Simulation summary

| Crystal | Case | Functional | Remark | Change in formation energy at a hydrostatic volume change of -1.5% [meV] | Change in formation energy at a hydrostatic volume change of +1.5% [meV] | Change in formation energy at -2% biaxial strain in the (001) plane [meV] | Change in formation energy at +2% biaxial strain in the (001) plane [meV] | Change in formation energy at -1% strain under uniaxial stress along [100] [meV] | Change in formation energy at +1% strain under uniaxial stress along [100] [meV] |
|---|---|---|---|---|---|---|---|---|---|
| B2 NiAl | Ni-site Sc | DFT-PBEsol | not checked against measurements | 223 | -218 | 144 | -269 | 24 | -37 |